crystal & symmetry & system & method & surface energy per unit area [J m-2] \\
\hline
(10-10) alpha-titanium silicon carbide surface & - & - & DFT-r2SCAN & 2.07 \\
(100) CuSc₂Se₄ surface & Fd-3m & another cut & r²SCAN+rVV10 & 0.72 \\